Calculated properties

crystal & system & theory & remark & result \\
\hline
one Ne atom on free-standing pristine hexagonal bilayer SiO2 & in its well within the opening & r2SCAN+rVV10 & - & total magnetization 0.00 μ_B \\
clean ruthenium (0001) surface & reaction HfI4 → HfI3* + I* at a full inhibitor layer of (dimethylamino)trimethylsilane (bound by SiMe3(NMe2) → SiC5H14N* + ½ H2; 1.9 per nm²), 1.57 nm² cell, gas at 10 Pa & transition-state theory on r2SCAN+rVV10 & not checked against measurements; from a constrained structure, not a true saddle; other bonds change too; the inhibitors move aside, over an unknown barrier; the top may be a constrained point on the way into the layer; with estimated vibrations & lg(k$_{rev}$/s⁻¹), T = 250 °C -18.2 \\
CFC(O)CCO(ads) → CFCO(ads) + CCO(ads) on Cu(111) & - & harmonic transition-state theory on RPBE//rev-vdW-DF2 & - & log10 of the rate constant of the forward reaction in s⁻¹ at 200 °C 7.0; log10 of the rate constant of the forward reaction in s⁻¹ at 300 °C 8.1; log10 of the rate constant of the forward reaction in s⁻¹ at 400 °C 8.9; log₁₀(k_−1/s⁻¹), reverse step, per site with θ = 1 for each reacting adsorbate, T = 300 °C 8.3 \\
a-InGaZnO (In:Ga:Zn = 1:1:4) & O atom (bonded to 2 Ga and 2 Zn at 1.91 to 2.05 Å), defect-free, quenched sample 2 & LAK on r2SCAN geometries & such values missed their lab check; a learned potential made the glass; the sign means little, as η is near 1 & ¹⁷O C_Q -2.20 MHz \\